Simulation summary

Compound & Space group & Case & Method & Remark & Result \\
\hline
Bi$_2$CaO$_6$Zr & R3 & - & r2SCAN & signs depend on the cell's orientation & piezoelectric stress coefficient (e11) -0.50 C/m²; piezoelectric stress coefficient (e14) -0.94 C/m²; piezoelectric stress coefficient (e15) -2.11 C/m²; piezoelectric stress coefficient (e22) -2.21 C/m²; piezoelectric stress coefficient (e31) -3.08 C/m²; piezoelectric stress coefficient (e33) -2.17 C/m² \\
Ca$_3$IrO$_6$ & R$\bar{3}$ & 1s core orbital of oxygen, reference: IrO2, in space group 136 & r2SCAN & - & binding energy from the valence band top 528.00 eV; binding energy shift -2.00 eV; initial state part of the shift -2.86 eV; screening part of the shift 0.85 eV \\